DFT results

When an O atom (bonded to 3 Ga; 3.35 Å from the defect) at an O vacancy holding one H (charge -1; as H on metal; the missing O was bonded to 2 Ga and 1 Zn; nearest metals Zn at 1.8 Å, Ga at 1.8 Å, Ga at 2.4 Å, Ga at 3.0 Å and Ga at 3.2 Å) in Ga-Zn-O in the amorphous phase (Ga:Zn at. ratio 2:1) is calculated with LAK on r2SCAN geometries (remark: such values missed their lab check; a learned potential made the glass; it may ionize in a larger cell; metals trap two of the electrons), the quadrupole coupling C_Q of ¹⁷O is 3.78 MHz. We ran r2SCAN with semicore states on an O atom (bonded to 2 Ga and 1 Zn at 1.85 to 1.94 Å) in a-InGaZnO (In:Ga:Zn = 1:4:1) (quenched structure 8, no defects) (remark: such values missed their lab check; a learned potential made the glass) and found that its quadrupole coupling C_Q of ¹⁷O is 4.61 MHz.